bare Ir(111), Cl atom (bonded to W, and to Ir of the surface; Cl-W 2.78 Å, Cl-surface Ir 2.38 Å) of intact adsorbed WOCl4, coverage 0.98 per nm² by r²SCAN+rVV10 (remark: partly dissociated, with a bond stretched by over 18%; at best metastable, as a reacted form is lower) => height above the adsorbate-free surface's top heavy atom 2.4 Å
H-terminated Si0.5Ge0.5(100)-(2×1) (one H per dimer atom), F atom (in F3S; bonded to S; F-S 1.75 Å; one of 2 alike) of reacted SF4 (split into F3S (on Ge) and F (on Si)), adsorbate coverage of 0.82 per nm² by r²SCAN+rVV10 (remark: one random arrangement of the alloy; other products may be lower) => height above the adsorbate-free surface's top heavy atom 2.0 Å
monoclinic ZrO2(-111) hydroxylated to 4.5 bridged OH groups/nm², N atom (bonded to 2 C and Ti, and to Zr of the surface; N-C 1.47 Å, N-Ti 2.00 Å, N-surface Zr 2.44 Å) of intact adsorbed Ti(NMe2)4, adsorbate coverage of 0.75 per nm² by r²SCAN+rVV10 (remark: a bond of the surface opens) => height above the adsorbate-free surface's top heavy atom 1.1 Å
bare, unpassivated (100) TiN, N atom (bonded to 2 C and Sn; N-C 1.44 Å, N-Sn 2.02 Å) of intact adsorbed Sn(NMe2)4, adsorbate coverage of 0.86 per nm² by r²SCAN+rVV10 (remark: at best metastable, as a reacted form is lower) => height above the adsorbate-free surface's top heavy atom 5.7 Å
a-Si3N4 with 4.3 NH2/nm² and 4.3 NH/nm², C atom (in C11H20O2; bonded to 4 C; C-C 1.52 to 1.54 Å) of reacted 2,2,6,6-tetramethyl-3,5-heptanedione (enol) (inserted into a surface Si-N bond), adsorbate coverage of 0.43 per nm² by r²SCAN+rVV10 (remark: one small patch, and a learned potential made the glass; the surface is metastable, as it has a lower form; other products may be lower) => height above the adsorbate-free surface's top heavy atom 2.3 Å
bare GaN(10-10), O atom (in C5HF6O2; bonded to C, and to Ga of the surface; O-C 1.38 Å, O-surface Ga 1.89 Å) of reacted hexafluoroacetylacetone (enol) (split into C5HF6O2 (on Ga and N) and H (on N)), coverage 1.01 per nm² by r²SCAN+rVV10 (remark: other products may be lower) => height above the adsorbate-free surface's top heavy atom 1.5 Å
bare Cu(111), C atom (bonded to O and Ru, and to Cu of the surface; one of 2 alike) of intact adsorbed tricarbonyl(1,3-cyclohexadiene)ruthenium, coverage 1.14 per nm² by r²SCAN+rVV10 (remark: partly dissociated, with a bond stretched by over 18%; at best metastable, as a reacted form is lower) => height above the adsorbate-free surface's top heavy atom 2.3 Å
Ge(100)-(2×1):H with H–Ge–Ge–H dimers, F atom (bonded to Ge of the surface; F-surface Ge 1.79 Å) of reacted XeF2 (split into Xe (with no bond to the surface) and 2 × F (on Ge)), adsorbate coverage of 0.78 per nm² by r²SCAN+rVV10 (remark: other products may be lower) => height above the adsorbate-free surface's top heavy atom 0.8 Å
uncovered (111) face of rhodium, Hf atom (bonded to 3 N, H and C, and to 3 Rh of the surface) of intact adsorbed HfCp(NMe2)3, adsorbate coverage of 1.01 per nm² by r²SCAN+rVV10 (remark: partly dissociated, with a bond stretched by over 18%) => height above the adsorbate-free surface's top heavy atom 2.4 Å
uncovered, distorted (100) face of TaN in its cubic phase, O atom (bonded to C, and to Ta of the surface; O-C 1.28 Å, O-surface Ta 2.11 Å; one of 2 alike) of intact adsorbed W(CO)6, adsorbate coverage of 0.65 per nm² by r²SCAN+rVV10 (remark: the thin slab distorts; the surface is metastable, as it has a lower form; a lower magnetic state wasn't used) => height above the adsorbate-free surface's top heavy atom 1.5 Å
monoclinic HfO2(001) after fluorination, with 7.6 F atoms/nm² in bridge sites, F atom (bonded to Cl; F-Cl 1.59 Å) of intact adsorbed ClF3, adsorbate coverage of 0.95 per nm² by r²SCAN+rVV10 (remark: one of several forms of this termination; the surface is metastable, as it has a lower form; at best metastable, as a reacted form is lower) => height above the adsorbate-free surface's top heavy atom 2.6 Å
Ru(0001) slab with an ordered (2×2) overlayer of O adatoms in threefold hcp positions (¼ monolayer), F atom (in F5W; bonded to W; F-W 1.87 Å) of the adsorbed product of the step WF6 → WF5* + F*, adsorbate coverage of 0.99 per nm² by r²SCAN+rVV10 (remark: the product may have lower forms) => height above the adsorbate-free surface's top heavy atom 3.0 Å